Mg4TeS3 in Cm was studied in LAK, where its E_form equals -1.5 eV atom⁻¹.

Within HSEsol, the (10-10) facet of Au5Cu in P-62m (4.2 Å film) (remark: doubtful: it includes the strain energy of another functional's geometry) is found to have a surface formation energy of 1.3 J/m².

Within r2SCAN+SOC, the (001) facet of Ti2As in Pnma (16.3 Å film) (remark: doubtful: it includes the strain energy of another functional's geometry) is found to have a surface formation energy of 1.8 J/m².

Zr2PtGe in P2_1/m was studied in DFT (PBEsol), where its E_form equals -1.0 eV atom⁻¹.

The point defect Ir_Mo in alpha-molybdenum(IV) telluride (1 in 8) was studied in r2SCAN+rVV10, where its computed HOMO-LUMO gap equals 0.000 eV.

Within HSE12s+SOC, the (110) facet of WIr2Al in P4/mmm (4.0 Å film) is found to have an electronic density of states near the Fermi level (within about 0.2 eV) of 0.650 states/eV per atom.

The (110) facet of SrRhZn in Pnma (7.7 Å film) was studied in r2SCAN meta-GGA, where its electronic density of states near the Fermi level (within about 0.2 eV) equals 0.489 states/eV per atom.

Within DFT (PBEsol), RaZnPF in P4/nmm is found to have a VRH shear modulus G of 31.62 GPa, a polycrystalline Young's modulus (Hill) of 80.40 GPa, a C11 of 107.6 GPa and a C12 of 30.14 GPa.